{"compound": "YTiIr2Ga", "space_group": "I-4m2", "method": "r2SCAN meta-GGA", "formation energy [eV/atom]": -0.89}
{"compound": "YbMgTl2", "space_group": "Fm-3m", "method": "r2SCAN meta-GGA", "electrons per atom (filled shells, Yb 5d)": 2.1, "band centre from the Fermi level (filled shells, Yb 5d) [eV]": -3.72, "electrons per atom (filled shells, Yb 4f)": 13.8, "band centre from the Fermi level (filled shells, Yb 4f) [eV]": -0.48, "electrons per atom (filled shells, Tl 6s)": 1.4, "band centre from the Fermi level (filled shells, Tl 6s) [eV]": -6.79}